First-principles data

RuIrSn6 (P4/n) was studied in DFT (PBEsol), where its net spin moment equals 0.00 Bohr magnetons per atom.

MgAl2Si2 (P42/nmc) was studied in r2SCAN meta-GGA, where its net spin moment equals 0.00 Bohr magnetons per atom.

Within r2SCAN meta-GGA, SrCoPd (P21/m) (remark: the magnetic order is undecided) is found to have a net spin moment of 0.61 Bohr magnetons per atom.

LiSr2IO6 (I4/m) was studied in r2SCAN meta-GGA, where its net spin moment equals 0.00 Bohr magnetons per atom.

Mg2MnRuN4 (Cm) was studied in r2SCAN meta-GGA, where its net spin moment equals 0.12 Bohr magnetons per atom.

monoclinic Sc2Ta3Ir5 (No. 11) was studied in r2SCAN meta-GGA, where its net spin moment equals 0.02 Bohr magnetons per atom.

Within r2SCAN meta-GGA, trigonal BaCaSn2Ge2 (No. 164) is found to have a net spin moment of 0.00 Bohr magnetons per atom.

CrHfTe4 (P2/m) was studied in r²SCAN+rVV10 (remark: the magnetic order is undecided), where its net spin moment equals 0.44 Bohr magnetons per atom.

hexagonal Os6PtB7 (No. 187) was studied in r2SCAN meta-GGA, where its net spin moment equals 0.00 Bohr magnetons per atom.

tetragonal Ga3SbAs2 (No. 119) was studied in r²SCAN+rVV10, where its net spin moment equals 0.00 Bohr magnetons per atom.

orthorhombic Na2ZnH2O (No. 36) was studied in r2SCAN meta-GGA, where its net spin moment equals 0.00 Bohr magnetons per atom.

Sr2NiO4 (Fd-3m) was studied in r2SCAN meta-GGA, where its net spin moment equals 0.57 Bohr magnetons per atom.

Within r²SCAN+rVV10, orthorhombic Pb2TiO5 (No. 55) is found to have a net spin moment of 0.00 Bohr magnetons per atom.

trigonal SiSeF8 (No. 147) was studied in r²SCAN+rVV10, where its net spin moment equals 0.00 Bohr magnetons per atom.

rhombohedral Co3Si5 (No. 166) was studied in r2SCAN meta-GGA, where its net spin moment equals 0.00 Bohr magnetons per atom.

Within r2SCAN meta-GGA, orthorhombic Ir6Ge (No. 26) is found to have a net spin moment of 0.00 Bohr magnetons per atom.

monoclinic LaBeSi2 (No. 12) was studied in r2SCAN meta-GGA, where its net spin moment equals 0.00 Bohr magnetons per atom.

YCoB2O6 (P-1) was studied in r²SCAN+U, where its net spin moment equals 0.00 Bohr magnetons per atom.

Sr2InF7 (P21/c) was studied in r2SCAN meta-GGA, where its net spin moment equals 0.00 Bohr magnetons per atom.

Co3Rh5 (P-6m2) was studied in r2SCAN meta-GGA, where its net spin moment equals 0.38 Bohr magnetons per atom.

Within r2SCAN meta-GGA, monoclinic BaCr2Te4 (No. 13) (remark: the magnetic order is undecided) is found to have a net spin moment of 0.00 Bohr magnetons per atom.

Within r²SCAN+rVV10, Ti3NbP5 (P3m1) is found to have a net spin moment of 0.00 Bohr magnetons per atom.

Within r2SCAN meta-GGA, monoclinic Cu2IrO4 (No. 4) is found to have a net spin moment of 0.00 Bohr magnetons per atom.

tetragonal BaMgTe2 (No. 140) was studied in r²SCAN+rVV10, where its net spin moment equals 0.00 Bohr magnetons per atom.